DFT results

compound & symmetry & case & functional & mean transverse strain [%] \\
\hline
TaWCN & R3m & +1.5% uniaxial strain along [0001] & PBEsol & -0.431 \\